Calculated properties

C16H40CuN14 [I4/m]
functional: r2SCAN+rVV10
shear modulus of elasticity: 2.5 GPa
modulus of elasticity: 6.9 GPa
Poisson coefficient: 0.40
density ρ: 1.33 g/cm3
bulk modulus (K): 11.7 GPa
universal anisotropy index A^U: 1.9